porous organosilicate glass (SiCOH) with a CH3:Si ratio of 2:3 (Si27C18O45H54 model), reaction Si-CH3 + H2O → Si-OH + CH4 of one molecule with one Si-CH3 bond, at one 1.84 Å bond picked as typical, with the attacked Si bonded to 3 O and 1 C, and the leaving C to 3 H and 1 Si at angles of 111°, 111° and 112° to the bond by r2SCAN+rVV10 (remark: the glass is a bond-switching model) -> zero-point shift in the energy of the molecular precursor state at the bond (free gas and empty glass as reference) 0.10 eV, zero-point energy correction to the transition-state energy relative to the free gas and the empty glass -0.02 eV, ZPE correction to the reaction energy (relative to the free gas and the empty glass, by-product removed to the gas phase) 0.03 eV
hydrogenated amorphous silicon carbonitride (a-SiCN:H, 39 at.% H, Si36N22C28H54 cell), reaction Si-CH3 + H2O → Si-OH + CH4 of one molecule with one Si-CH3 bond, at one 1.86 Å bond picked for a low transition state, with the attacked Si bonded to 3 N and 1 C, and the leaving C to 3 H and 1 Si at angles of 109°, 112° and 113° to the bond by r2SCAN+rVV10 (remark: the glass is a bond-switching model) -> zero-point shift in the energy of the molecular precursor state at the bond (free gas and empty glass as reference) 0.05 eV, zero-point energy correction to the transition-state energy relative to the free gas and the empty glass -0.02 eV, ZPE correction to the reaction energy (relative to the free gas and the empty glass, by-product removed to the gas phase) 0.02 eV